First-principles data

At the r²SCAN+rVV10 level, C4H16N2O8S2Zn [C2/m, no. 12] shows a first-neighbor distance r(N–H) of 1.02 Å, a first-neighbor distance r(H–C) of 1.09 Å, a first-neighbor distance r(O–S) of 1.46 Å and a first-neighbor distance r(Zn–O) of 1.96 Å.
At the HSE06 level, SrV2O4 [Pmmn, no. 59] shows a largest sphere-integrated V moment magnitude of 1.51 Bohr magnetons.
At the r²SCAN+rVV10 level, KBiGeTe3 [P3m1, no. 156] shows a first-neighbor distance r(Ge–Te) of 2.91 Å, a first-neighbor distance r(Bi–Te) of 3.14 Å and a first-neighbor distance r(K–Te) of 3.48 Å.
At the r²SCAN+rVV10 level, C28H32Cl2MnN8O2 [P-1] shows a single-crystal elastic constant C11 of 24.6 GPa, a single-crystal elastic constant C12 of 9.9 GPa, a single-crystal elastic constant C13 of 10.0 GPa, a single-crystal elastic constant C22 of 22.5 GPa, a single-crystal elastic constant C23 of 10.5 GPa and a single-crystal elastic constant C33 of 26.1 GPa.
At the r2SCAN level, BaRh(PO4)2 [C2/m] shows a relative change in magnetic moment per unit volumetric strain, (dM/M)/(dV/V) of 0.06 and an inverse volume compressibility of 63.5 GPa.
According to r2SCAN, C6H8ClNO3 [P2_1/c, no. 14] has a non-SOC r2SCAN band gap of 3.24 eV.
At the r²SCAN+rVV10 level, CrTa2Se6 [C2/m] shows a magnitude of the spin contribution to the chromium magnetic moment in the presence of SOC of 2.71 Bohr magnetons and a total spin mag. moment incl. SO coupling of 2.63 μB per formula unit.
At the r²SCAN+rVV10 shifted to the HSE06 gap level, C2H10AlN [P2_1/c, no. 14] shows a long-wavelength limit of the optical refractive index n∞ of 1.58, an ε∞ of 2.49, a refractive index at a wavelength of 589 nm of 1.60, a long-wavelength Δn of 0.035, a birefringence at 589 nm of 0.038 and a Vd of 44.
According to r2SCAN, Hf3IrN [Cmcm, no. 63] has a computed band-gap energy (incl. SOC) of 0.00 eV.
According to r2SCAN, TbCoSn [Pnma, no. 62] (remark: 4f moments left out) has a relative change in magnetic moment per unit volumetric strain, (dM/M)/(dV/V) of 1.07 and an inverse volume compressibility of 75.4 GPa.
According to r2SCAN, Pd4Ag2Au5 [P-1, no. 2] has a single-crystal elastic constant C11 of 221 GPa, a single-crystal elastic constant C12 of 116 GPa, a single-crystal elastic constant C13 of 128 GPa, a single-crystal elastic constant C22 of 220 GPa, a single-crystal elastic constant C23 of 124 GPa and a single-crystal elastic constant C33 of 218 GPa.
At the r2SCAN level, DyNi10Si2 [P4/nmm] shows a Dy 5d PDOS per atom integrated over occupied states of 2.4, a Dy 5d-band center vs. EF (occupied states) of -3.06 eV, a Ni 3d PDOS per atom integrated over occupied states of 8.9, a Ni 3d-band center vs. EF (occupied states) of -2.00 eV, a Si 3p PDOS per atom integrated over occupied states of 3.1 and a Si 3p-band center vs. EF (occupied states) of -4.81 eV.